Calculated properties

Calculations on an In atom (bonded to 5 O; 3.51 Å from the defect) at an O vacancy (charge 0; the missing O was bonded to 2 In and 2 Zn; nearest metals Zn at 1.6 Å, In at 1.9 Å, In at 2.2 Å, Zn at 2.4 Å and In at 3.5 Å) in amorphous In-Ga-Zn oxide (In:Ga:Zn = 2:1:1) with r²SCAN (remark: not checked against measurements; a learned potential made the glass; with the core hole its sign may differ) yield an initial-state In 1s binding-energy shift (relative to its element's mean in the defect-free film) of 0.31 eV and an initial-state In 1s binding-energy shift (relative to the same atom without the defect) of -0.03 eV. Calculations on an In atom (bonded to 6 O; 2.91 Å from the defect) at interstitial H (charge +1; as a hydroxyl; nearest metals In at 2.5 Å, In at 2.6 Å, In at 2.8 Å, In at 2.9 Å and In at 2.9 Å) in amorphous InGaO_x (In/Ga = 3/1) with r²SCAN (remark: not checked against measurements; a learned potential made the glass; without the cell's charged background, about 0.2 eV higher per unit of positive charge; with the core hole its sign may differ) yield an initial-state In 1s binding-energy shift (relative to its element's mean in the defect-free film) of -0.09 eV and an initial-state In 1s binding-energy shift (relative to the same atom without the defect) of 0.40 eV. With r²SCAN, we obtain for an In atom (neighbours O at 2.04, 2.12, 2.23 and 2.28 Å; H at 1.86 Å; nearest metal Zn at 3.09 Å; 1.86 Å from the defect) at an O vacancy holding two H (charge 0; as two H on metals; the missing O was bonded to 3 In and 1 Zn; nearest metals In at 1.9 Å, In at 2.5 Å, In at 2.5 Å, Zn at 2.6 Å and In at 3.6 Å) in amorphous phase of In-Ga-Zn-O with 5:1:3 cation stoichiometry (remark: not checked against measurements; a learned potential made the glass; with the core hole its sign may differ) an initial-state In 1s binding-energy shift (relative to its element's mean in the defect-free film) of 0.50 eV and an initial-state In 1s binding-energy shift (relative to the same atom without the defect) of 0.25 eV. With r²SCAN, we obtain for an In atom (bonded to 6 O; 2.78 Å from the defect) at an O vacancy holding one H (charge -1; as H on metal; the missing O was bonded to 3 In and 1 Ga; nearest metals Ga at 1.6 Å, In at 2.2 Å, In at 2.4 Å, In at 2.5 Å and Ga at 3.4 Å) in amorphous phase of In-Ga-Zn-O with 2:1:2 cation stoichiometry (remark: not checked against measurements; a learned potential made the glass; it may ionize in a larger cell; metals trap two of the electrons, and in HSE06 such forms are almost never as stable as charge +1; includes a lasting rearrangement of the glass; without the cell's charged background, about 0.2 eV higher per unit of positive charge; with the core hole its sign may differ) an initial-state In 1s binding-energy shift (relative to its element's mean in the defect-free film) of 0.09 eV and an initial-state In 1s binding-energy shift (relative to the same atom without the defect) of 0.01 eV. With r²SCAN, we obtain for an In atom (bonded to 5 O; to 6 O without the defect; 3.42 Å from the defect) at interstitial H (charge -1; as a hydroxyl; nearest metals In at 2.6 Å, Ga at 2.7 Å, In at 2.8 Å, In at 2.9 Å and In at 2.9 Å) in amorphous In-Ga-Zn oxide (In:Ga:Zn = 2:2:1) (remark: not checked against measurements; a learned potential made the glass; the structure isn't a minimum in HSE06; metals trap two of the electrons, and in HSE06 such forms are almost never as stable as charge +1; includes a lasting rearrangement of the glass; without the cell's charged background, about 0.2 eV higher per unit of positive charge; with the core hole its sign may differ) an initial-state In 1s binding-energy shift (relative to its element's mean in the defect-free film) of 0.19 eV and an initial-state In 1s binding-energy shift (relative to the same atom without the defect) of 0.07 eV. With r²SCAN, we obtain for an In atom (neighbours O at 2.03, 2.15, 2.16, 2.31 and 2.36 Å; H at 1.82 Å; nearest metal Zn at 2.98 Å; 1.82 Å from the defect) at interstitial H (charge -1; as H on metal; nearest metals In at 1.8 Å, In at 2.6 Å, In at 2.7 Å, In at 3.0 Å and In at 3.1 Å) in amorphous In-Zn oxide (In:Zn = 5:1) (remark: not checked against measurements; a learned potential made the glass; usually not the lowest form at this charge; without the cell's charged background, about 0.2 eV higher per unit of positive charge; with the core hole its sign may differ) an initial-state In 1s binding-energy shift (relative to its element's mean in the defect-free film) of -0.47 eV and an initial-state In 1s binding-energy shift (relative to the same atom without the defect) of -0.50 eV. With r²SCAN, we obtain for an In atom (with a share of the trapped electrons; neighbours O at 2.10, 2.16, 2.20 and 2.56 Å; nearest metal In at 2.83 Å; 5.02 Å from the defect) at interstitial H (charge -1; as a hydroxyl; nearest metals Ga at 2.4 Å, Zn at 2.6 Å, Zn at 2.8 Å, In at 2.9 Å and Ga at 3.0 Å) in amorphous phase of In-Ga-Zn-O with 4:2:3 cation stoichiometry (remark: not checked against measurements; a learned potential made the glass; metals trap two of the electrons, and in HSE06 such forms are almost never as stable as charge +1; without the cell's charged background, about 0.2 eV higher per unit of positive charge; with the core hole its sign may differ) an initial-state In 1s binding-energy shift (relative to its element's mean in the defect-free film) of 0.31 eV and an initial-state In 1s binding-energy shift (relative to the same atom without the defect) of 0.24 eV. Calculations on an In atom (bonded to 6 O; 2.77 Å from the defect) at interstitial H (charge -1; as a hydroxyl; nearest metals In at 2.3 Å, In at 2.4 Å, In at 2.4 Å, In at 2.8 Å and In at 2.9 Å) in amorphous In-Ga-Zn oxide (In:Ga:Zn = 3:1:2) with r²SCAN (remark: not checked against measurements; a learned potential made the glass; it may ionize in a larger cell; metals trap two of the electrons, and in HSE06 such forms are almost never as stable as charge +1; without the cell's charged background, about 0.2 eV higher per unit of positive charge; with the core hole its sign may differ) yield an initial-state In 1s binding-energy shift (relative to its element's mean in the defect-free film) of -0.09 eV and an initial-state In 1s binding-energy shift (relative to the same atom without the defect) of 0.01 eV. With r²SCAN, we obtain for an In atom (bonded to 4 O; 3.94 Å from the defect) at an O vacancy holding two H (charge 0; as two H on metals; the missing O was bonded to 2 Ga and 2 Zn; nearest metals Ga at 1.8 Å, Zn at 2.1 Å, Ga at 2.7 Å, Zn at 2.7 Å and Zn at 3.6 Å) in low-density a-InGaZnO₄ (ρ = 5.24 g/cm³) (remark: not checked against measurements; a learned potential made the glass; includes a lasting rearrangement of the glass; with the core hole its sign may differ) an initial-state In 1s binding-energy shift (relative to its element's mean in the defect-free film) of -0.05 eV and an initial-state In 1s binding-energy shift (relative to the same atom without the defect) of -0.39 eV. Calculations on an In atom (bonded to 6 O; 2.38 Å from the defect) at interstitial H (charge -1; as a hydroxyl; nearest metals In at 2.4 Å, In at 2.5 Å, In at 2.8 Å, In at 2.9 Å and In at 2.9 Å) in amorphous phase of In-Ga-Zn-O with 4:1:1 cation stoichiometry with r²SCAN (remark: not checked against measurements; a learned potential made the glass; it may ionize in a larger cell; metals trap two of the electrons, and in HSE06 such forms are almost never as stable as charge +1; includes a lasting rearrangement of the glass; without the cell's charged background, about 0.2 eV higher per unit of positive charge; with the core hole its sign may differ) yield an initial-state In 1s binding-energy shift (relative to its element's mean in the defect-free film) of 0.38 eV and an initial-state In 1s binding-energy shift (relative to the same atom without the defect) of 0.08 eV. Calculations on an In atom (bonded to 6 O; 3.15 Å from the defect) at interstitial H (charge -1; as H on metal; nearest metals In at 1.9 Å, In at 2.2 Å, In at 2.6 Å, In at 3.2 Å and In at 3.3 Å) in amorphous phase of In-Ga-Zn-O with 10:1:1 cation stoichiometry with r²SCAN (remark: not checked against measurements; a learned potential made the glass; usually not the lowest form at this charge; without the cell's charged background, about 0.2 eV higher per unit of positive charge; with the core hole its sign may differ) yield an initial-state In 1s binding-energy shift (relative to its element's mean in the defect-free film) of 0.23 eV and an initial-state In 1s binding-energy shift (relative to the same atom without the defect) of 0.04 eV. With r²SCAN, we obtain for an In atom (bonded to 4 O; to 5 O without the defect; 2.44 Å from the defect) at an O vacancy (charge +2; the missing O was bonded to 3 In and 1 Zn; nearest metals Zn at 1.9 Å, In at 2.1 Å, In at 2.4 Å, In at 2.9 Å and In at 3.3 Å) in amorphous InZnO_x (In/Zn = 2/1) (remark: not checked against measurements; a learned potential made the glass; includes a lasting rearrangement of the glass; without the cell's charged background, about 0.2 eV higher per unit of positive charge; with the core hole its sign may differ) an initial-state In 1s binding-energy shift (relative to its element's mean in the defect-free film) of 0.26 eV and an initial-state In 1s binding-energy shift (relative to the same atom without the defect) of 0.38 eV. Calculations on an In atom (with a share of the trapped electrons; neighbours O at 2.15, 2.17, 2.28 and 2.40 Å; nearest metal In at 2.83 Å; 1.9 Å from the defect) at an O vacancy (charge 0; the missing O was bonded to 3 In; nearest metals In at 1.8 Å, In at 1.9 Å, In at 2.7 Å, Zn at 3.0 Å and Zn at 3.3 Å) in amorphous InZnO_x (In/Zn = 1/1) with r²SCAN (remark: not checked against measurements; a learned potential made the glass; with the core hole its sign may differ) yield an initial-state In 1s binding-energy shift (relative to its element's mean in the defect-free film) of 0.69 eV and an initial-state In 1s binding-energy shift (relative to the same atom without the defect) of 0.22 eV. Calculations on an In atom (bonded to 6 O; 3.63 Å from the defect) at an O vacancy holding one H (charge -1; as H on metal; the missing O was bonded to 3 Ga; nearest metals Ga at 1.4 Å, Zn at 2.0 Å, Ga at 2.3 Å, Zn at 3.0 Å and Ga at 3.2 Å) in amorphous phase of In-Ga-Zn-O with 1:2:1 cation stoichiometry with r²SCAN (remark: not checked against measurements; a learned potential made the glass; metals trap two of the electrons, and in HSE06 such forms are almost never as stable as charge +1; without the cell's charged background, about 0.2 eV higher per unit of positive charge; with the core hole its sign may differ) yield an initial-state In 1s binding-energy shift (relative to its element's mean in the defect-free film) of 0.19 eV and an initial-state In 1s binding-energy shift (relative to the same atom without the defect) of 0.07 eV. Calculations on an In atom (neighbours O at 2.07, 2.10, 2.10, 2.14 and 2.43 Å; nearest metal Ga at 3.38 Å; 2.8 Å from the defect) at interstitial H (charge +1; as a hydroxyl; nearest metals In at 2.5 Å, In at 2.8 Å, In at 2.9 Å, In at 3.1 Å and In at 3.1 Å) in amorphous In-Ga-Zn oxide (In:Ga:Zn = 3:1:1) with r²SCAN (remark: not checked against measurements; a learned potential made the glass; without the cell's charged background, about 0.2 eV higher per unit of positive charge; with the core hole its sign may differ) yield an initial-state In 1s binding-energy shift (relative to its element's mean in the defect-free film) of 0.54 eV and an initial-state In 1s binding-energy shift (relative to the same atom without the defect) of 0.48 eV. Calculations on an In atom (neighbours O at 2.09, 2.14, 2.19, 2.19 and 2.64 Å; H at 1.85 Å; nearest metal In at 3.12 Å; 1.85 Å from the defect) at an O vacancy holding one H (charge +1; as H on metal; the missing O was bonded to 3 In; nearest metals In at 1.6 Å, In at 2.2 Å, In at 2.4 Å, In at 3.1 Å and In at 3.8 Å) in a-In₂O₃ with r²SCAN (remark: not checked against measurements; a learned potential made the glass; includes a lasting rearrangement of the glass; without the cell's charged background, about 0.2 eV higher per unit of positive charge; with the core hole its sign may differ) yield an initial-state In 1s binding-energy shift (relative to its element's mean in the defect-free film) of 0.41 eV and an initial-state In 1s binding-energy shift (relative to the same atom without the defect) of 0.24 eV. Calculations on an In atom (bonded to 5 O; to 6 O without the defect; 3.89 Å from the defect) at an O vacancy (charge 0; the missing O was bonded to 4 In; nearest metals In at 1.7 Å, In at 2.1 Å, In at 2.5 Å, In at 2.6 Å and Ga at 3.8 Å) in amorphous InGaO_x (In/Ga = 1/1) with r²SCAN (remark: not checked against measurements; a learned potential made the glass; includes a lasting rearrangement of the glass; with the core hole its sign may differ) yield an initial-state In 1s binding-energy shift (relative to its element's mean in the defect-free film) of 0.07 eV and an initial-state In 1s binding-energy shift (relative to the same atom without the defect) of -0.30 eV. Calculations on an In atom (with a share of the trapped electrons; neighbours O at 2.10, 2.25, 2.33 and 2.40 Å; nearest metal In at 2.82 Å; 2.94 Å from the defect) at interstitial H (charge -1; as a hydroxyl; nearest metals In at 2.6 Å, In at 2.7 Å, In at 2.9 Å, In at 2.9 Å and Ga at 3.2 Å) in amorphous phase of In-Ga-Zn-O with 3:2:1 cation stoichiometry with r²SCAN (remark: not checked against measurements; a learned potential made the glass; it may ionize in a larger cell; metals trap two of the electrons, and in HSE06 such forms are almost never as stable as charge +1; without the cell's charged background, about 0.2 eV higher per unit of positive charge; with the core hole its sign may differ) yield an initial-state In 1s binding-energy shift (relative to its element's mean in the defect-free film) of 0.43 eV and an initial-state In 1s binding-energy shift (relative to the same atom without the defect) of 0.26 eV. Calculations on an In atom (bonded to 6 O; 3.98 Å from the defect) at an O vacancy (charge 0; the missing O was bonded to 2 In and 2 Zn; nearest metals Zn at 2.1 Å, In at 2.3 Å, Zn at 2.3 Å, In at 2.5 Å and Zn at 2.9 Å) in amorphous phase of In-Ga-Zn-O with 5:1:6 cation stoichiometry with r²SCAN (remark: not checked against measurements; a learned potential made the glass; it may ionize in a larger cell; with the core hole its sign may differ) yield an initial-state In 1s binding-energy shift (relative to its element's mean in the defect-free film) of 0.04 eV and an initial-state In 1s binding-energy shift (relative to the same atom without the defect) of 0.27 eV. Calculations on an In atom (bonded to 6 O; 3.33 Å from the defect) at an O vacancy holding two H (charge 0; as two H on metals; the missing O was bonded to 2 In and 2 Zn; nearest metals Zn at 1.9 Å, In at 2.1 Å, In at 2.2 Å, Zn at 3.0 Å and Zn at 3.3 Å) in amorphous InZnO_x (In/Zn = 1/2) with r²SCAN (remark: not checked against measurements; a learned potential made the glass; with the core hole its sign may differ) yield an initial-state In 1s binding-energy shift (relative to its element's mean in the defect-free film) of -0.18 eV and an initial-state In 1s binding-energy shift (relative to the same atom without the defect) of -0.13 eV. With r²SCAN, we obtain for an In atom (bonded to 5 O; 3.48 Å from the defect) at an O vacancy holding one H (charge +1; as H on metal; the missing O was bonded to 4 Zn; nearest metals Zn at 1.8 Å, Zn at 1.8 Å, Zn at 2.4 Å, Zn at 2.9 Å and Zn at 3.1 Å) in amorphous InZnO_x (In/Zn = 1/5) (remark: not checked against measurements; a learned potential made the glass; without the cell's charged background, about 0.2 eV higher per unit of positive charge; with the core hole its sign may differ) an initial-state In 1s binding-energy shift (relative to its element's mean in the defect-free film) of -0.75 eV and an initial-state In 1s binding-energy shift (relative to the same atom without the defect) of -0.19 eV.